{"formula": "intermetallic CaNiIn2", "sg": "Cmcm", "xc": "r2SCAN", "net magnetic moment μ [Bohr magnetons per atom]": 0.0}
{"formula": "AgAc2O4 (silver actinium oxide)", "sg": "I4/mmm", "xc": "r2SCAN+rVV10", "E_f [eV per atom]": -2.6}
{"formula": "CsMgVO4", "sg": "F-43m", "xc": "r2SCAN", "volume per atom [A^3/atom]": 21}
{"formula": "AgSnSbTe3", "sg": "Imm2", "xc": "r2SCAN+rVV10", "shear modulus [GPa]": 23, "E [GPa]": 59}
{"formula": "MgMnVTe3 (magnesium manganese vanadium telluride)", "sg": "P-6c2", "case": "double counting: following, kelvin: 600", "xc": "PBEsol+DMFT at 600 K with no U on the anions", "magnetic-ion contribution to the states at the poorer edge of the DMFT gap (0 if there is no gap or a wide band sets it) [%]": 35}
{"formula": "La2IrSi2", "sg": "Cc", "xc": "PBE", "E_f [eV per atom]": -0.8}
{"formula": "BaRuVF9 (barium ruthenium vanadium fluoride)", "sg": "R3m", "xc": "r2SCAN+rVV10", "E_f [eV per atom]": -2.9}
{"formula": "Cs2K2NiO4", "sg": "Pmmn", "xc": "r2SCAN", "crystallographic density Dx [g/cc]": 3.93, "atomisation energy per atom [eV per atom]": 3.34}
{"formula": "MnFe2F9 (manganese iron fluoride)", "sg": "P4/mmm", "xc": "PBE", "E_f [eV per atom]": -2.2}
{"formula": "PtBeSi (platinum beryllium silicide)", "sg": "F-43m", "xc": "r2SCAN", "volume per atom [A^3/atom]": 14}
{"formula": "Cs2LaIO6", "sg": "Fm-3m", "case": "gap: HSE06, wavelength: 589, thickness: 500", "xc": "r2SCAN+rVV10 with independent particles and HSE06's gap, at long wavelengths", "zero-frequency IPA refractive index n(0)": 1.94, "static birefringence Δn (IPA)": 0.000}
{"formula": "intermetallic Na2Au2Sn", "sg": "Fdd2", "xc": "r2SCAN", "crystallographic density Dx [g/cc]": 7.63, "atomisation energy per atom [eV per atom]": 2.81, "electronic DOS g(EF) [per eV per atom]": 0.09}